1. AlGa2PSb2 (I-4m2): r2SCAN calculated density 4.696 g/cm³, mean NN distance 2.538 Å, a-axis length 4.182 Å, c-axis length 17.83 Å, average of the 4 shortest interatomic distances from the Sb site 2.627 Å
2. Cu<sub>2</sub>GeSe<sub>3</sub> (#157): r2SCAN calculated density 5.541 g/cm³, mean NN distance 2.381 Å, a-axis length 6.831 Å, c-axis length 6.476 Å, minimum pair distance r<sub>min</sub> around Cu sites 2.341 Å; vs measured: Cu2GeSe3 (tetragonal): density 5.57 g/cm³ (directly measured)
3. CuZr<sub>4</sub>Hf (#123): r2SCAN calculated density 7.948 g/cm³, mean NN distance 3.012 Å, a-axis length 3.199 Å, c-axis length 12.39 Å, average of the 12 shortest interatomic distances from the Cu site 2.962 Å
4. Pt<sub>3</sub>GeSe<sub>4</sub>Te<sub>4</sub> (#8): rVV10 calculated density 8.316 g/cm³, mean NN distance 2.648 Å, a-axis length 10.91 Å, unit-cell parameter b 7.931 Å, c-axis length 8.708 Å, lattice angle β of the conventional cell 128.1 deg
5. SiPt (Pm-3m): PBEsol calculated density 13.11 g/cm³, mean NN distance 2.638 Å, a-axis length 3.046 Å, average of the 4 shortest interatomic distances from the Pt site 2.638 Å; vs measured: SiPt (MnP type, Pnma): density 12.394 g/cm³ (X-ray density)
6. Ni<sub>6</sub>GeSi<sub>2</sub> (#189): PBEsol calculated density 8.082 g/cm³, mean NN distance 2.330 Å, a-axis length 6.432 Å, c-axis length 2.758 Å, first-shell ⟨d⟩ at the Ni site 2.460 Å
7. Zn<sub>3</sub>Si (#47): PBEsol calculated density 6.461 g/cm³, mean NN distance 2.674 Å, a-axis length 2.674 Å, unit-cell parameter b 3.830 Å, c-axis length 5.626 Å, average of the 12 shortest interatomic distances from the Zn site 2.730 Å
8. In<sub>4</sub>AlGa<sub>2</sub>P<sub>7</sub> (#44): HSE06 calculated density 4.290 g/cm³, mean NN distance 2.416 Å, a-axis length 4.034 Å, unit-cell parameter b 28.31 Å, c-axis length 5.710 Å, avg. distance from Al to its 4 NNs 2.378 Å
9. Na4AuI2Cl (P2/m): r2SCAN calculated density 4.145 g/cm³, mean NN distance 3.002 Å, a-axis length 7.436 Å, unit-cell parameter b 4.349 Å, c-axis length 7.607 Å, lattice angle β of the conventional cell 109.7 deg
10. ZrLi<sub>4</sub>S<sub>4</sub> (#121): r2SCAN calculated density 2.067 g/cm³, mean NN distance 2.441 Å, a-axis length 6.024 Å, c-axis length 10.94 Å, average of the 4 shortest interatomic distances from the Li site 2.552 Å
11. Pt<sub>6</sub>MoAl (#123): r2SCAN calculated density 17.86 g/cm³, mean NN distance 2.761 Å, a-axis length 3.910 Å, c-axis length 7.865 Å, average of the 12 shortest interatomic distances from the Al site 2.779 Å
12. Cd4SSe2Te (I-42m): r2SCAN calculated density 5.420 g/cm³, mean NN distance 2.616 Å, a-axis length 6.178 Å, c-axis length 12.32 Å, average of the 4 shortest interatomic distances from the Cd site 2.675 Å